## Li<sub>3</sub>BiF<sub>6</sub> (P-1), gap: HSE06, wavelength: 589, thickness: 500
DFT-r2SCAN results
calculated Kane parameter E<sub>p</sub> for the transition across the lowest direct bandgap: 0.00 eV

## Pd3CrS4 (P42/m)
DFT-HSE06 results
calculated minimum direct energy gap: 1.70 eV

## CsNiO<sub>3</sub> (P6<sub>3</sub>/mmc)
r²SCAN+U results
volume: 16.7 A^3/atom

## NpOsGa (Imma)
DFT-PBE results
mass per unit volume: 15.49 g/cm3
formation energy with respect to competing phases: 35 meV/atom
cohesive energy per atom: 5.50 eV/atom
N(E<sub>F</sub>): 1.86 per eV per atom

## ThXeO<sub>4</sub>F<sub>4</sub> (F-43m)
DD-r²SCANH with spin-orbit coupling results
calculated E<sub>gap</sub>: 7.07 eV

## ε-ZrH<sub>2</sub> (I4/mmm), compare: elements
DFT (LDA) results
calculated Kohn–Sham gap in the local-density approximation (LDA): 0.00 eV

## Lu<sub>3</sub>Ru<sub>9</sub>Be<sub>2</sub>B<sub>4</sub> (P6/mmm)
DFT-r2SCAN results
calculated E<sub>gap</sub>: 0.00 eV

## V<sub>3</sub>SiB<sub>4</sub> (Pmmm)
DFT-PBE results
total magnetic moment per atom: 0.00 μB/atom

## Na4SiO4 (P-1)
DFT-HSE06 results
calculated minimum direct energy gap: 5.13 eV

## Pb<sub>2</sub>O(SO<sub>4</sub>) (C2/m)
DFT-HSE06 results
calculated E<sub>gap</sub>: 4.17 eV

## MnFeScTe3 (P-6c2)
DFT-r2SCAN results
maximum local magnetic moment: 4.37 Bohr magnetons
J<sub>s</sub>: 0.00 T
unsigned degree of spin polarisation at E<sub>F</sub>: 0.0 %
energy by which FM order is favored over the best competing order: -62 meV per magnetic atom

## K<sub>8</sub>GdBi (P4/nmm)
DFT-r2SCAN results
E<sub>f</sub>: -0.19 eV/atom

## Y3ThPSe5 (P21/m)
r²SCAN+rVV10 results
volume: 24.6 A^3/atom

## Zr<sub>6</sub>Co<sub>2</sub>Cu (I4/mcm)
DFT-PBE results
calculated E<sub>gap</sub>: 0.00 eV

## tetragonal Rb2US4 (I4/mmm)
r²SCAN+rVV10 results
mass per unit volume: 4.11 g/cm3
formation energy with respect to competing phases: 25 meV/atom
cohesive energy per atom: 4.34 eV/atom

## NaMnB<sub>2</sub>O<sub>5</sub> (P-1)
r²SCAN+U results
mass per unit volume: 3.17 g/cm3
formation energy with respect to competing phases: 62 meV/atom